Task: estimate the r2SCAN+U (on a learned potential's structures, which DFT didn't relax again where its forces were small, with any size correction from that potential's own relaxations) result for Ba₃Cu₃Sc₃InO₁₂ in I222, No. 23 (remark: here with no correction for the supercell's size).
Answer: activation barrier for oxygen vacancy migration in three dimensions 1.05 eV

Task: estimate the r2SCAN+U (on a learned potential's structures, which DFT didn't relax again where its forces were small, with any size correction from that potential's own relaxations) result for Ac₂Ti₂O₇ in Fd3̄m, No. 227 (ion: O, by: vacancy, directions: 3) (remark: here with no correction for the supercell's size).
Answer: activation barrier for oxygen vacancy migration in three dimensions 0.21 eV

Q: What does r2SCAN (on a learned potential's structures, which DFT didn't relax again where its forces were small, with any size correction from that potential's own relaxations) give for orthorhombic lanthanum scandium oxide in Pnma, No. 62 (ion: O, by: vacancy, directions: 3)?
A: The activation barrier for oxygen vacancy migration in three dimensions is 0.66 eV.